harmonic transition-state theory on rev-vdW-DF2 run on reaction CoCp2* → Co(cyclo[CCHCHCHCH])(Cp)* + H* on Co/Si-terminated CoSi(100) (remark: this method missed its lab check on barriers) finished: log10 of the forward rate constant in s⁻¹ (200 °C) = 11.4, log10 of the forward rate constant in s⁻¹ (300 °C) = 11.6, log10 of the forward rate constant in s⁻¹ (400 °C) = 11.7, log10 of the backward rate constant in s⁻¹ (300 °C, per site at unit coverages) = 1.1, log10 of the reaction probability per collision from the gas (300 °C) = 0.0
HSE06 ΔSCF on r2SCAN geometries run on amorphous phase of In-Ga-Zn-O with 2:1:3 cation stoichiometry, O atom (neighbours Zn at 1.94 Å (which has 4 O), Zn at 1.99 Å (4 O), In at 2.10 Å (6 O), In at 2.25 Å (5 O); 2.75 Å from the defect) at an O vacancy holding one H (charge -1; as H on metal; the missing O was bonded to 2 In and 1 Zn; nearest metals Zn at 1.8 Å, In at 2.1 Å, In at 2.3 Å, In at 3.3 Å and In at 3.4 Å) (remark: not checked against measurements; a learned potential made the glass; metals trap two of the electrons, and in HSE06 such forms are almost never as stable as charge +1; includes a lasting rearrangement of the glass; without the cell's charged background, about 0.2 eV higher per unit of positive charge) finished: core-level O 1s binding-energy shift (relative to its element's mean in the defect-free film) = 0.11 eV
LAK on r2SCAN geometries run on amorphous InGaZnO4 quenched at 270 K/ps, Ga atom (bonded to 5 O at 1.83 to 2.09 Å), quenched, defect-free, sample ID 3 (remark: such values missed their lab check; a learned potential made the glass) finished: quadrupole coupling C_Q of ⁷¹Ga = -17.9 MHz
harmonic transition-state theory on optB88-vdW//rev-vdW-DF2 run on H loss from BH2N(C(CH3)(NCH3))(CH3)* to give BHN(C(CH3)(NCH3))(CH3)* + H* on the Ru(0001) facet (remark: the same calculation in rev-vdW-DF2 missed its lab check on barriers) finished: log10 of the forward rate constant in s⁻¹ (200 °C) = 12.1, log10 of the forward rate constant in s⁻¹ (300 °C) = 12.4, log10 of the forward rate constant in s⁻¹ (400 °C) = 12.6, log10 of the backward rate constant in s⁻¹ (300 °C, per site at unit coverages) = 10.9, log10 of the reaction probability per collision from the gas (300 °C) = 0.0
scalar-relativistic r2SCAN run on sodium–tin neutral-atom pair in isolation, lowest state found, V(r)/(Z_1Z_2e²/4πε_0r) (remark: not checked against measurements) finished: screening function (0.25 Å apart) = 0.193, screening function (0.3 Å apart) = 0.153, screening function (0.35 Å apart) = 0.124, screening function (0.4 Å apart) = 0.102, screening function (0.45 Å apart) = 0.0825, screening function (0.5 Å apart) = 0.0672
ωB97X-D3(BJ) run on gaseous CH3Cl⁻, doublet, in loosely held pieces, anion of: chloromethane finished: Hirshfeld charge on the C atom = -0.18 e, Hirshfeld charge on each H atom = 0.03 e, Hirshfeld charge on the Cl atom = -0.88 e, Hirshfeld spin population on the C atom = 0.84, Hirshfeld spin population on each H atom = 0.05, Hirshfeld spin population on the Cl atom = 0.00
rev-vdW-DF2 run on F adatom on Rh(111) already carrying 23.8 B atoms/nm², periodic surface cell of 1.01 square nanometres (remark: this method missed its lab check on clean surfaces; the surface itself rearranges; the layer has a lower arrangement that the search missed) finished: adsorption energy (negative if bound) = -6.04 eV, change in adsorption energy from the clean surface (positive if weaker) = -2.27 eV
HSE06 on r2SCAN geometries run on amorphous Ga2O3, Ga atom (neighbours O at 1.82, 1.83, 1.88 and 1.96 Å; nearest metal Ga at 3.16 Å; 2.49 Å from the defect) at interstitial H (charge +1; as a hydroxyl; nearest metals Ga at 2.5 Å, Ga at 2.7 Å, Ga at 2.8 Å, Ga at 2.8 Å and Ga at 2.8 Å) (remark: such values missed their lab check; a learned potential made the glass) finished: quadrupole coupling C_Q of ⁷¹Ga = 24.2 MHz, field-gradient asymmetry η = 0.84
r2SCAN+rVV10//rev-vdW-DF2 run on WO2I2* → WO2I* + I* on W(110) (remark: this method puts whole depositions too far uphill) finished: reaction energy (each species adsorbed separately) = -0.05 eV
transition-state theory on r2SCAN+rVV10 run on bare Mo(110), MoCl5 adsorbed on a full inhibitor layer of diethyl sulfide (bound by Et2S → C2H5S* + C2H5*; 2.6 per nm²), less one molecule per cell,, 1.54 nm² cell, gas at 10 Pa (remark: not checked against measurements; the reference layer relaxed to a lower form; with estimated vibrations) finished: log10 of the equilibrium fractional coverage by the intact molecule, ignoring reactions (400 °C) = 0.0
scalar-relativistic ωB97M-V run on beryllium–chromium neutral-atom pair in isolation, ΔE = E_pair − ΣE_atom, lowest electronic state identified (remark: not checked against measurements) finished: interaction energy (1.3 Å apart) = 6.560 eV, interaction energy (1.4 Å apart) = 4.800 eV, interaction energy (1.5 Å apart) = 3.470 eV, interaction energy (1.6 Å apart) = 2.524 eV, interaction energy (1.8 Å apart) = 0.792 eV, interaction energy (2 Å apart) = -0.068 eV
HSE06+rVV10 on r2SCAN+rVV10 geometries run on single Ir atom on free-standing monolayer 1H-MoTe2 with a single Mo vacancy, adatom binding site, substrate supercell of 62 atoms finished: highest filled level relative to the vacuum (on the atom's side) = -5.04 eV, lowest empty level relative to the vacuum (on the atom's side) = -4.29 eV
r2SCAN run on amorphous phase of In-Ga-Zn-O with 3:1:1 cation stoichiometry, O atom (bonded to 2 In, 1 Ga and 1 Zn; to 2 In and 1 Ga without the defect; 3.25 Å from the defect) at interstitial H (charge -1; as a hydroxyl; nearest metals In at 2.7 Å, In at 2.7 Å, In at 2.9 Å, In at 3.0 Å and Ga at 3.0 Å) (remark: not checked against measurements; a learned potential made the glass; metals trap two of the electrons, and in HSE06 such forms are almost never as stable as charge +1; without the cell's charged background, about 0.2 eV higher per unit of positive charge; with the core hole its sign may differ) finished: initial-state O 1s binding-energy shift (relative to its element's mean in the defect-free film) = 0.28 eV, initial-state O 1s binding-energy shift (relative to the same atom without the defect) = 0.35 eV
B2GP-PLYP-D3(BJ)//ωB97X-D3(BJ) run on gas-phase dissociative electron attachment e⁻ + RuMeF3 → RuF3 + CH3⁻ (remark: not checked against measurements; a ground state's spin is unsure) finished: thermochemical threshold energy at 0 K = 2.10 eV
B3LYP-D4/C-PCM with no outer waters run on [WO2Cl(OH)2(H2O)]⁻(aq), distorted octahedral, S = 0 finished: O-H bond length of the most positive H = 0.972 Å, zero-point energy = 150.7 kJ/mol, coordination number of W = 6
optB88-vdW//rev-vdW-DF2 run on HCHO on Al/Sc-terminated Al3Sc(111) (remark: the same calculation in rev-vdW-DF2 missed its lab check on binding energies) finished: harmonic free energy of adsorption at 10 Pa (200 °C) = -0.94 eV, harmonic free energy of adsorption at 10 Pa (300 °C) = -0.68 eV, harmonic free energy of adsorption at 10 Pa (400 °C) = -0.43 eV